ZnGaInO$_4$ (space group P2/m), gallium-on-zinc antisite defect, Ga and Zn ordered in rows, charge +1, atom: Zn with 5 O at 1.95 to 2.42 Å, 3.3 Å from the defect | r2SCAN | ground-state q$_{Bader}$(Zn) 1.32 e | defect-induced change in the Bader charge on zinc -0.01 e